Computed values

LDA run on indium arsenide InAs in P4/nmm, #129 (remark: doubtful) finished: DOS within ~0.2 eV of EF = 0.253 states/eV per atom
PBEsol run on RbLiZnSe2 in I-4m2 finished: mean atomic volume = 23 Å3/atom
PBEsol run on ClI3RbSTa in P1, #1 finished: mean atomic volume = 36 Å3/atom
rev-vdW-DF2 run on ScInSe3 in P21/m finished: electron effective mass = 0.20 m0